We ran PBEsol+DMFT on RuAgF6 (space group P-31c) (at 10 GPa) and found that its largest persistent d-electron local moment in the paramagnet is 2.639 μ_B and its maximum equal-time d-shell moment is 2.845 μ_B.